{"formula": "Y3Ge5", "sg": "P-62c", "xc": "DFT (r2SCAN)", "absorption of a small sphere in water (400 to 700 nm) [μm²/μm³]": 12, "absorption of a small sphere in water (700 to 1350 nm) [μm²/μm³]": 3.7}
{"formula": "tetragonal BaCo₆As₄", "sg": "#139", "xc": "DFT (r2SCAN)", "absorption of a small sphere in water (400 to 700 nm) [μm²/μm³]": 21, "absorption of a small sphere in water (700 to 1350 nm) [μm²/μm³]": 6.0}
{"formula": "orthorhombic Sr₂Cu₃Si₅", "sg": "#72", "xc": "DFT (r2SCAN)", "absorption of a small sphere in water (400 to 700 nm) [μm²/μm³]": 14, "absorption of a small sphere in water (700 to 1350 nm) [μm²/μm³]": 6.9}
{"formula": "La2Pt6AlB", "sg": "I4mm", "xc": "DFT (r2SCAN)", "absorption of a small sphere in water (400 to 700 nm) [μm²/μm³]": 14, "absorption of a small sphere in water (700 to 1350 nm) [μm²/μm³]": 3.3}
{"formula": "rhombohedral CaY₃Au₄", "sg": "#166", "xc": "DFT (r2SCAN)", "absorption of a small sphere in water (400 to 700 nm) [μm²/μm³]": 33, "absorption of a small sphere in water (700 to 1350 nm) [μm²/μm³]": 5.6}
{"formula": "CaLa3Ag4", "sg": "P4/mmm", "xc": "DFT (r2SCAN)", "absorption of a small sphere in water (400 to 700 nm) [μm²/μm³]": 30, "absorption of a small sphere in water (700 to 1350 nm) [μm²/μm³]": 7.9}
{"formula": "rhombohedral Au₃Sb₂", "sg": "#166", "xc": "DFT (r2SCAN)", "absorption of a small sphere in water (400 to 700 nm) [μm²/μm³]": 7.2, "absorption of a small sphere in water (700 to 1350 nm) [μm²/μm³]": 1.8}
{"formula": "orthorhombic Au₇Zn₂Al₂", "sg": "#44", "xc": "DFT (r2SCAN)", "absorption of a small sphere in water (400 to 700 nm) [μm²/μm³]": 15, "absorption of a small sphere in water (700 to 1350 nm) [μm²/μm³]": 2.5}
{"formula": "rhombohedral Ru₄Al₃Si", "sg": "#166", "xc": "DFT (r2SCAN)", "absorption of a small sphere in water (400 to 700 nm) [μm²/μm³]": 21, "absorption of a small sphere in water (700 to 1350 nm) [μm²/μm³]": 7.5}
{"formula": "tetragonal CaMg₄Sn₂", "sg": "#136", "xc": "DFT (r2SCAN)", "absorption of a small sphere in water (400 to 700 nm) [μm²/μm³]": 12, "absorption of a small sphere in water (700 to 1350 nm) [μm²/μm³]": 3.9}
{"formula": "Ti₅Al₂C₃ MAX phase", "xc": "DFT (r2SCAN)", "absorption of a small sphere in water (400 to 700 nm) [μm²/μm³]": 12, "absorption of a small sphere in water (700 to 1350 nm) [μm²/μm³]": 6.2}
{"formula": "Y2Si", "sg": "P-62m", "xc": "DFT (r2SCAN)", "absorption of a small sphere in water (400 to 700 nm) [μm²/μm³]": 15, "absorption of a small sphere in water (700 to 1350 nm) [μm²/μm³]": 3.9}
{"formula": "orthorhombic YIr₂Al₄", "sg": "#62", "xc": "DFT (r2SCAN)", "absorption of a small sphere in water (400 to 700 nm) [μm²/μm³]": 20, "absorption of a small sphere in water (700 to 1350 nm) [μm²/μm³]": 4.7}
{"formula": "cubic SmMn₇O₁₂", "sg": "#204", "xc": "r2SCAN+U", "absorption of a small sphere in water (400 to 700 nm) [μm²/μm³]": 11, "absorption of a small sphere in water (700 to 1350 nm) [μm²/μm³]": 24}
{"formula": "orthorhombic Pd₈Zn₂S", "sg": "#71", "xc": "DFT (r2SCAN)", "absorption of a small sphere in water (400 to 700 nm) [μm²/μm³]": 17, "absorption of a small sphere in water (700 to 1350 nm) [μm²/μm³]": 5.0}
{"formula": "orthorhombic Ca₃Zn₄Ge₄", "sg": "#71", "xc": "DFT (r2SCAN)", "absorption of a small sphere in water (400 to 700 nm) [μm²/μm³]": 8.5, "absorption of a small sphere in water (700 to 1350 nm) [μm²/μm³]": 3.3}
{"formula": "Ca2LaAg2Sn2", "sg": "R-3m", "xc": "DFT (r2SCAN)", "absorption of a small sphere in water (400 to 700 nm) [μm²/μm³]": 17, "absorption of a small sphere in water (700 to 1350 nm) [μm²/μm³]": 4.2}
{"formula": "monoclinic Sc₄SbAsTe₂", "sg": "#10", "xc": "DFT (r2SCAN)", "absorption of a small sphere in water (400 to 700 nm) [μm²/μm³]": 12, "absorption of a small sphere in water (700 to 1350 nm) [μm²/μm³]": 9.6}
{"formula": "orthorhombic La₂Au₃In", "sg": "#69", "xc": "DFT (r2SCAN)", "absorption of a small sphere in water (400 to 700 nm) [μm²/μm³]": 27, "absorption of a small sphere in water (700 to 1350 nm) [μm²/μm³]": 6.0}
{"formula": "tetragonal Ti₂GaAl₂", "sg": "#83", "xc": "DFT (r2SCAN)", "absorption of a small sphere in water (400 to 700 nm) [μm²/μm³]": 15, "absorption of a small sphere in water (700 to 1350 nm) [μm²/μm³]": 5.2}
{"formula": "tetragonal HfZr₂Sn₂", "sg": "#127", "xc": "DFT (r2SCAN)", "absorption of a small sphere in water (400 to 700 nm) [μm²/μm³]": 15, "absorption of a small sphere in water (700 to 1350 nm) [μm²/μm³]": 6.1}
{"formula": "orthorhombic Ag₄AuSn", "sg": "#38", "xc": "DFT (r2SCAN)", "absorption of a small sphere in water (400 to 700 nm) [μm²/μm³]": 20, "absorption of a small sphere in water (700 to 1350 nm) [μm²/μm³]": 2.3}
{"formula": "RhIrAl2", "sg": "Fm-3m", "xc": "DFT (r2SCAN)", "absorption of a small sphere in water (400 to 700 nm) [μm²/μm³]": 17, "absorption of a small sphere in water (700 to 1350 nm) [μm²/μm³]": 6.6}
{"formula": "RhPt3Al", "sg": "Cmcm", "xc": "DFT (r2SCAN)", "absorption of a small sphere in water (400 to 700 nm) [μm²/μm³]": 12, "absorption of a small sphere in water (700 to 1350 nm) [μm²/μm³]": 3.2}
{"formula": "monoclinic Rh₇Ga₃", "sg": "#12", "xc": "DFT (r2SCAN)", "absorption of a small sphere in water (400 to 700 nm) [μm²/μm³]": 12, "absorption of a small sphere in water (700 to 1350 nm) [μm²/μm³]": 3.3}
{"formula": "monoclinic La₆AsSe₃S₂", "sg": "#12", "xc": "r2SCAN+rVV10", "absorption of a small sphere in water (400 to 700 nm) [μm²/μm³]": 21, "absorption of a small sphere in water (700 to 1350 nm) [μm²/μm³]": 26}
{"formula": "orthorhombic Cu₃Al", "sg": "#62", "xc": "DFT (r2SCAN)", "absorption of a small sphere in water (400 to 700 nm) [μm²/μm³]": 24, "absorption of a small sphere in water (700 to 1350 nm) [μm²/μm³]": 2.2}
{"formula": "cubic La₄O", "sg": "#221", "xc": "r2SCAN+rVV10", "absorption of a small sphere in water (400 to 700 nm) [μm²/μm³]": 16, "absorption of a small sphere in water (700 to 1350 nm) [μm²/μm³]": 3.0}
{"formula": "cubic perovskite PbVO₃", "xc": "r2SCAN+U", "absorption of a small sphere in water (400 to 700 nm) [μm²/μm³]": 7.8, "absorption of a small sphere in water (700 to 1350 nm) [μm²/μm³]": 13}
{"formula": "rhombohedral Sr₂Au₆AlSi", "sg": "#166", "xc": "DFT (r2SCAN)", "absorption of a small sphere in water (400 to 700 nm) [μm²/μm³]": 26, "absorption of a small sphere in water (700 to 1350 nm) [μm²/μm³]": 5.2}
{"formula": "tetragonal Ca₂MoNi₃P₄", "sg": "#115", "xc": "DFT (r2SCAN)", "absorption of a small sphere in water (400 to 700 nm) [μm²/μm³]": 17, "absorption of a small sphere in water (700 to 1350 nm) [μm²/μm³]": 5.5}
{"formula": "Sc6AsP2Te3", "sg": "C2/m", "xc": "DFT (r2SCAN)", "absorption of a small sphere in water (400 to 700 nm) [μm²/μm³]": 12, "absorption of a small sphere in water (700 to 1350 nm) [μm²/μm³]": 9.3}